compound & space group & method & result \\
\hline
SiGe & #8 & DFT-PBEsol & volume 21.5 Å³/atom \\
PbHgS2 & R-3m & DFT (LDA) & formation energy -0.45 eV/atom \\